Task: estimate the MS1 result for Mo4Pt5Pd (space group P4/mmm, No. 123).
Answer: density of states within about 0.2 eV of the Fermi level 0.801 states/eV per atom

Task: estimate the r2SCAN+D3(BJ) result for Hf2VS2Se4 (space group Cm, No. 8).
Answer: lattice constant a 18.69 Å, lattice constant b 3.609 Å, lattice constant c 6.028 Å, density 6.435 g/cm³, mean distance to the nearest neighbour 2.530 Å and β of the conventional cell 90.28 °

Task: estimate the HSE06 hybrid DFT result for Cd2Pb8Se3STe6 (space group Pm, No. 6) (remark: doubtful: the cells may differ in a second way, such as a distortion that only some of them made, so their differences needn't come from the stated change).
Answer: calculated smallest direct gap 1.430 eV

Task: estimate the DFT (PBEsol) result for Zr2InGe (space group P4/mmm, No. 123) (same cell size and shape as Ti2InGe).
Answer: mean distance to the nearest neighbour 2.790 Å and mean distance from the Zr site to its 12 nearest neighbours 2.879 Å

Task: estimate the r2SCAN meta-GGA result for V4Ru4Zn3Cu (space group I4mm).
Answer: volume 13.3 Å³ per atom

Task: estimate the DFT (PBEsol) result for Ba2BiSbO6 (space group R-3).
Answer: onset of strong absorption (10 per μm) 2.738 eV, reflectance at 589 nm 20.04 %, refractive index at 589 nm 2.621, extinction coefficient at 589 nm 0.000, refractive index at 193 nm 2.213 and extinction coefficient at 193 nm 1.111

Q: What does r2SCAN meta-GGA give for Zr6MnSn2 (space group P-62m, No. 189) (under an applied pressure of 4 GPa)?
A: The lattice constant a is 7.918 Å, the lattice constant c is 3.446 Å, the density is 7.454 g/cm³, the mean distance to the nearest neighbour is 2.807 Å, the shortest distance from Zr to its first shell of neighbours is 2.580 Å and the longest distance from Zr to its first shell of neighbours is 3.446 Å.

Task: estimate the HSE06+D3 result for C10H5Cl2NO2 (space group P-1, No. 2).
Answer: longest distance from H to its first shell of neighbours 1.085 Å

Q: What does HSE06 hybrid DFT give for Mo3Ru2Cu3 (space group R32, No. 155)?
A: The calculated band gap is 0.00 eV.

Q: What does r2SCAN meta-GGA give for Mo2Co3Si4 (space group Imm2) (+3.6% biaxial strain in the (001) plane)?
A: The volume is 14.1 Å³ per atom.

Task: estimate the DFT-LDA result for NbMnGa (space group P63/mmc).
Answer: formation energy -0.18 eV per atom

Q: What does r2SCAN meta-GGA give for TaNb3As2P2 (space group C2) (+3% biaxial strain in the (001) plane)?
A: The density of states within about 0.2 eV of the Fermi level is 0.163 states/eV per atom, the energy relative to the unstrained cell is 35.47 meV/atom and the mean in-plane stress, positive in tension is 10.85 GPa.